First-principles data

Calculations on an O vacancy holding one H in amorphous In-Ga oxide (In:Ga = 3:1) (mean over sites, Fermi level at the conduction band minimum, against ½O2 and ½H2) with HSE06 (relaxed in HSE06) (remark: a learned potential made the glass; not checked against measurements; some of its traps are shallow in r2SCAN, and may ionise in a larger cell) yield a formation energy of the defect in the -1 charge state of 4.87 eV. Calculations on an adlayer of CH3 on the Si termination of Mo5Si3(110) (1.01 nm² cell) with optB88-vdW//rev-vdW-DF2 (remark: not checked against measurements; the surface itself rearranges; a forced packing, past saturation) yield an average binding energy per adsorbate at 14.9 per nm², with negative meaning bound of -0.90 eV. With transition-state theory on rev-vdW-DF2//r2SCAN+rVV10, we obtain for the reaction N-H* + SiH(NMe2)3 → N-SiH(NMe2)2* + HNMe2 (SiH(NMe2)3 = tris(dimethylamino)silane) on a-Si3N4 with 4.3 NH2/nm² and 4.3 NH/nm² (1.16 nm² cell, gas at 10 Pa) (remark: this method missed its lab check on sticking probabilities; its edge-sharing tetrahedra may be unusually reactive; one patch of a glass that a learned potential made; the adsorbed and transition states count from slightly different forms of the surface; the slab has a lower form) an Arrhenius activation energy at 250 °C, relative to the adsorbed state of 1.12 eV and a log10[k(250 °C)/s⁻¹] for the adsorbed precursor state reacting of 0.7. Calculations on the reaction N2H4* → 2 NH2* on Ru(0001) precovered with 9.8 NH per nm² (1.02 nm² cell) with harmonic transition-state theory on RPBE//rev-vdW-DF2 (remark: the layer rearranges into a higher form than its reference, and a lower one may exist; the barrier may be too high, as the path starts above the reactants' lowest state) yield a log10(k_rev/s⁻¹) at 300 °C, per site at unit coverages of 0.4. Calculations on hydrolysis of the Si–Ge bond in the SiGe cluster model SiH2(OH)-GeH3 by H2O in aqueous solution (3 further explicit waters, in pure water, associative path) with ωB97M-V/SMD//B3LYP-D4 (remark: this method missed its lab check) yield a reactant-complex free energy at 25 °C, referenced to the free reactants of 16.3 kJ mol⁻¹, a ΔG of the first intermediate (adduct) vs. separated reactants at 25 °C of 94.0 kJ mol⁻¹, a free energy of intermediate 2, with the bond cleaved and a new group on the centre, relative to the isolated reactants at 25 °C of 54.7 kJ mol⁻¹, a Gibbs free energy of TS3 (2 H transfers) relative to the separated reactants at 25 °C of 64.5 kJ mol⁻¹ and a Gibbs free energy change from the separated reactants to the product complex at 25 °C of -76.0 kJ mol⁻¹. With optB86b-vdW on r2SCAN geometries, we obtain for interstitial Ni diffusion in cubic TaC (tantalum(IV) carbide) (Fm-3m) (remark: not checked against measurements) a migration barrier in all three dimensions of 2.51 eV and a solution energy at the highest saddle point, relative to bulk Ni of 7.15 eV. With B3LYP-D4/C-PCM, we obtain for the aqueous oxidation of the Si-Si bond of SiH(SiH3)2-SiH3 (a cluster model of silicon) by H2O2 with H3O⁺ (3 further explicit waters, etchant at 1 mol/L, its parts already together, one-step oxidation) (remark: this method missed its lab check) a Gibbs free energy rise ΔG (25 °C, between the two barrier-defining points of ωB97M-V) of 127.3 kJ mol⁻¹. Calculations on the reaction Si-C + NH3 → Si-NH2 + H-C of one molecule with one Si-C bond in amorphous organosilicate dielectric (SiCOH) with a CH2 bridge fraction of 0.25 (model composition Si32C16O48H32) (at one 1.85 Å bond picked as typical, with the attacked Si bonded to 2 O and 2 C, and the leaving C to 2 H and 2 Si at angles of 110°, 110° and 111° to the bond) with rev-vdW-DF2 on r2SCAN+rVV10 geometries (remark: not checked against measurements; the glass is a bond-switching model) yield an E(pre-reaction complex) − E(empty glass) − E(free molecule) of -0.50 eV.